Calculated properties

Formula	System	Theory	Remark	Result
hydroxylated α-Al2O3(0001), with 15.3 bridging OH per nm²	O atom (in CH3O3S; bonded to S; accepting 2 H bonds from O; one of 2 alike) of the adsorbed product of the step OH* + MeSO3H → O3SMe* + H2O, coverage 0.73 per nm²	PBEsol ΔSCF on r2SCAN+rVV10 geometries	its lab check passed, but had no case like this; the product may have lower forms	O 1s BE (vs. E_vac of the adsorbate-free surface, one-point calibration to experiment) 536.32 eV; O 1s BE shift from the substrate signal 1.98 eV
α-cristobalite SiO2(101) surface with 4.9 single silanol groups per nm²	surface O atom (bonded to Si, and to Zr of the adsorbate; 0.4 Å below the adsorbate-free surface's top heavy atom) beside the adsorbed product of the step Zr-O-H* + HfCl4 → Zr-O-HfCl3* + HCl (earlier: ZrCl4 binds at O-H and loses Cl as HCl, then H2O replaces the grafted group's Cl with OH, releasing HCl (three times)), surface coverage 0.61 nm⁻²	r2SCAN ΔSCF on r2SCAN+rVV10 geometries	its lab check passed, but had no case like this; the product may have lower forms	O 1s BE (vs. E_vac of the adsorbate-free surface, one-point calibration to experiment) 537.29 eV; O 1s BE shift from the substrate signal -0.69 eV; O 1s initial-state shift vs. the substrate line 0.02 eV; final-state term of ΔE_B(O 1s) relative to the substrate peak -0.71 eV
hydroxylated monoclinic HfO2(-111), with 2.3 terminal OH and 2.3 bridging OH per nm²	surface O atom (bonded to 3 Hf, and to Hf of the adsorbate; 1.3 Å below the adsorbate-free surface's top heavy atom) beside intact adsorbed Hf(OMe)4, coverage 0.76 per nm²	r2SCAN ΔSCF on r2SCAN+rVV10 geometries	its lab check passed, but had no case like this; a bond of the surface opens	O 1s BE (vs. E_vac of the adsorbate-free surface, one-point calibration to experiment) 535.34 eV; O 1s BE shift from the substrate signal 0.14 eV; O 1s initial-state shift vs. the substrate line 0.01 eV; final-state term of ΔE_B(O 1s) relative to the substrate peak 0.13 eV
H-terminated Si(110) (one H per top-layer Si atom)	O atom (in Cl2HMoO2; bonded to Mo) of reacted MoO2Cl2 (turned into Cl2HMoO2 (with H from the slab, on Si)), surface coverage 0.80 nm⁻²	PBEsol ΔSCF on r2SCAN+rVV10 geometries	its lab check passed, but had no case like this; other products may be lower; less sure, as electrons probably drifted into a level that the hole pulls down	O 1s BE (vs. E_vac of the adsorbate-free surface, one-point calibration to experiment) 535.92 eV